First-principles data

Task: estimate the r2SCAN on HSE06 geometries result for the Fe-N pair (Fe$_{\mathrm{Ga}}$–N$_{\mathrm{i}}$) in GaN (gallium nitride) (charge +1, spin 5/2, about C1 symmetry, nucleus: Ga with 4 N at 1.94 to 1.95 Å, 3.16 Å from the atom with the most spin) (remark: a state with opposed spins is lower; not HSE06's ground state).
Answer: quadrupole coupling eQVzz/h of ⁶⁹Ga -5.04 MHz and net spin on the atom (in its Voronoi cell) 0.008 electrons

Q: What does r2SCAN on HSE06 geometries give for the Be-vacancy pair (BeGa–VO) in beta-Ga$_{2}$O$_{3}$ (C2/m, No. 12) (charge 0, spin 1/2, on the Ga site with 4 O at a mean 1.84 Å and the O site with 3 Ga at a mean 1.91 Å, about Cs symmetry, nucleus: Ga with 5 O at 1.93 to 2.07 Å, with the most spin, mean of 2 alike) (remark: this charge is never the stable one)?
A: The quadrupole coupling eQVzz/h of ⁶⁹Ga is 23.4 MHz and the net spin on the atom (in its Voronoi cell) is 0.228 electrons.

Task: estimate the r2SCAN on HSE06 geometries result for Ga on Sn's site next to Ga on Sn's site in rutile SnO2 (P42/mnm) (charge -1, spin 1/2, about Cs symmetry, nucleus: Ga with 6 O at 1.94 to 2.17 Å, part of the defect, 2.17 Å from the atom with the most spin).
Answer: quadrupole coupling eQVzz/h of ⁶⁹Ga 10.9 MHz and net spin on the atom (in its Voronoi cell) -0.007 electrons

Task: estimate the DD-PBE0 on HSE06 geometries result for the Ga-Y pair (GaHf–YHf) in HfZrO$_{4}$ (hafnium zirconium oxide) (Pc, No. 7) (polar orthorhombic phase, Hf and Zr in alternate (001) planes, charge -1, spin 1/2, about C1 symmetry, nucleus: Ga with 6 O at 1.95 to 2.10 Å, part of the defect, 1.95 Å from the atom with the most spin) (remark: a lower, rearranged state exists; the sign means little, as η is near 1).
Answer: quadrupole coupling eQVzz/h of ⁶⁹Ga -13.7 MHz

Task: estimate the HSE result for Li on Zn's site next to W on In's site in InGaZnO4 (P2/m) (Ga and Zn ordered in rows, charge 0, spin 1, on the In site with 6 O at a mean 2.19 Å, about C1 symmetry, nucleus: Ga with 5 O at 1.84 to 2.17 Å, 3.59 Å from the atom with the most spin) (remark: sensitive to the k-mesh).
Answer: quadrupole coupling eQVzz/h of ⁶⁹Ga 19.4 MHz, field-gradient asymmetry η 0.76, net spin on the atom (in its Voronoi cell) 0.002 electrons, net s spin on the atom (in its PAW sphere) 0.001 electrons and net p spin on the atom (in its PAW sphere) 0.001 electrons

Q: What does r2SCAN on HSE06 geometries give for Ga incorporated on the Zr sublattice (GaZr) in baddeleyite (ZrO$_{2}$) (charge +2, spin 3/2, about C1 symmetry, nucleus: Ga with 5 O at 1.87 to 2.17 Å, part of the defect, 2.17 Å from the atom with the most spin) (remark: a lower, rearranged state exists)?
A: The quadrupole coupling eQVzz/h of ⁶⁹Ga is -24.7 MHz and the net spin on the atom (in its Voronoi cell) is -0.013 electrons.